| Compound | Symmetry | Functional | Cell volume per atom [Å³/atom] |
|---|---|---|---|
| Cu₃VO₃ | P3̄ | r2SCAN+U | 11 |
| Cu₂Au₂TiO₄ | P1̄ | r2SCAN+U | 12 |